Simulation summary

Crystal; Space group; System; Method; Work function φ [eV]
MnNi2Al3; P4/mmm; (110) surface, 4.0 Å film; optPBE-vdW; 4.74
MgY3N; -; (10-10) film, about 8 Å thick ({211} on the underlying cubic axes); PBEsol; 2.92